Simulation summary

## low-density a-InGaZnO4 (ρ = 5.53 g/cm³), O atom (bonded to 1 In, 1 Ga and 2 Zn; to 1 In, 1 Ga and 1 Zn without the defect; 2.52 Å from the defect) at an O vacancy holding two H (charge +2; as one H on metal and a hydroxyl; the missing O was bonded to 1 Ga and 2 Zn; nearest metals Ga at 2.1 Å, Zn at 2.2 Å, Zn at 2.5 Å, Zn at 3.3 Å and Ga at 3.9 Å)
LAK on r²SCAN geometries results
remark: such values missed their lab check; a learned potential made the glass; the sign means little, as η is near 1
NQCC C_Q for ¹⁷O: 2.53 MHz